Computed values

With r²SCAN+rVV10, we obtain for RbSrErBr6 (space group P-31c) a distance to the next valence band of 0.00 eV.
Calculations on Ba3Bi2 (space group I-42d) with r²SCAN+rVV10 yield a distance to the next valence band of 0.00 eV.
Calculations on Fr$_2$RbAsCl$_6$ (space group #225) with r²SCAN+rVV10 yield a distance to the next valence band of 1.04 eV.
With r²SCAN, we obtain for Li$_3$TbY$_2$S$_6$ (space group #12) a distance to the next valence band of 0.08 eV.
With r²SCAN, we obtain for Y$_2$Sc$_4$S$_9$ (space group #165) a distance to the next valence band of 0.00 eV.
Calculations on GaCl$_3$ (space group #12) with r²SCAN+rVV10 yield a distance to the next valence band of 0.01 eV.
Calculations on KAu(N$_3$)$_4$ (space group #15) with r²SCAN yield a distance to the next valence band of 0.00 eV.
With r²SCAN+rVV10, we obtain for Sr$_5$Sb$_3$F (space group #140) a distance to the next valence band of 0.00 eV.
With r²SCAN, we obtain for monazite-type LaAsO$_4$ (space group #14) a distance to the next valence band of 0.07 eV.
With r²SCAN, we obtain for Li$_4$SmDy$_3$S$_8$ (space group #166) a distance to the next valence band of 0.08 eV.
With r²SCAN+rVV10, we obtain for BaSI (space group #12) a distance to the next valence band of 0.55 eV.
With r²SCAN, we obtain for RbLiCd$_3$O$_4$ (space group #8) a distance to the next valence band of 0.01 eV.